{"compound": "triclinic C12H11ClN4O2", "space_group": "P-1", "method": "r2SCAN+rVV10", "electron density-of-states effective mass [m₀]": 11, "electron effective density of states (Nc) at room temperature [cm⁻³]": 9.3e+20, "energy separation between the two lowest conduction bands [eV]": 0.00, "effective mass of a hole (m*_h) [m₀]": 3.2, "valence-band density-of-states effective mass [m₀]": 7.2, "effective density of states in the valence band at room temperature [cm⁻³]": 4.9e+20}